First-principles data

At the r2SCAN level, LiNi₁₂O₁₃ (R-3) shows a volume per atom of 9 A^3/atom. According to r²SCAN+rVV10, Cs₂DyAg₃Te₄ (Pnma) has a volume per atom of 32 A^3/atom. According to r2SCAN, Ca₂La₂Ag₂Se₃S₃ (Pmn2₁) has a volume per atom of 24 A^3/atom. According to r²SCAN+rVV10, CuTeSeBr (P2₁/c) (temperature: 300) has a maximum directional lattice thermal conductivity at room temperature from the Boltzmann transport equation with r2SCAN of 1.58 W m⁻¹ K⁻¹, an average lattice thermal conductivity κL at room temperature without isotope scattering (Boltzmann transport equation, r2SCAN) of 1.10 W m⁻¹ K⁻¹, a proportion of heat-carrying phonon scattering due to four-phonon interactions in an r2SCAN BTE calculation at room temperature of 9.9 %, a phonon mean-free-path at a normalised accumulated thermal conductivity of 0.5 at room temperature (Peierls–Boltzmann equation, r²SCAN) of 23.8 nm, a BTE-calculated LTC along the a axis at room temperature using r2SCAN of 1.58 W m⁻¹ K⁻¹ and a BTE-calculated b-direction phonon thermal conductivity κph at room temperature in r2SCAN of 1.12 W m⁻¹ K⁻¹.